First-principles data

Formula, System, Functional, Average Pd–Te bond length [angstrom], Nearest H–H distance between neighbouring molecules [angstrom], Minimum intermolecular Te–H distance [angstrom], Minimum intermolecular C–H distance [angstrom]
solid Pd(C12H28NP2Te2)2 (C12H28NP2Te2 has SMILES CC(C)P(=[Te])(N=P([Te-])(C(C)C)C(C)C)C(C)C), "molecular crystal, space group P-1, 1 formula unit per primitive cell", rev-vdW-DF2, 2.627, 2.15, 3.07, 2.86